Computed values

formula, space group, system, functional, remark, result
pentatungsten trisilicide, I4/mcm, 0.2 at.% excess W, RPBE + dilute-defect thermodynamics, the same calculation in r2SCAN missed its lab check on diffusion in compounds; a lower path may exist, "effective activation energy at 300 °C of diffusion by the Si antisite-vacancy pair, formation plus migration (along c) 5.76 eV; effective activation energy at 300 °C of diffusion by the W antisite-vacancy pair, formation plus migration (along c) 3.60 eV; effective activation energy at 300 °C of diffusion by the W interstitial, formation plus migration (along c) 6.80 eV"
rhodium monosilicide, P2_13, 0.2 at.% excess Rh, PBEsol + dilute-defect thermodynamics, the same calculation in r2SCAN missed its lab check on diffusion in compounds; a lower path may exist, "effective activation energy at 300 °C of diffusion by the Si antisite-vacancy pair, formation plus migration 10.96 eV; effective activation energy at 300 °C of diffusion by the divacancy, formation plus migration 3.75 eV"
titanium monosilicide, Pnma, 0.2 at.% excess Si, r2SCAN + dilute-defect thermodynamics, this method missed its lab check on diffusion in compounds; a lower path may exist, "effective activation energy at 300 °C of diffusion by the Si antisite-vacancy pair, formation plus migration (along b) 2.63 eV"